Computed values

interstitial H near the Al2O3/In-terminated InAs(001) interface, 2.0 Å into the InAs from interface 2, the lower cation-terminated (001) face of InAs against Al2O3, bonded to 1 As at charge +1, bonded to 1 In at charge -1 by r2SCAN (remark: one site in one model; one charge is only metastable; includes a wider rearrangement of the stack; not converged with the cell's size; the same calculation in HSE06 missed its lab check) → +1/0 CTL relative to the InAs VBM 1.40 eV, +1/-1 CTL relative to the InAs VBM 0.93 eV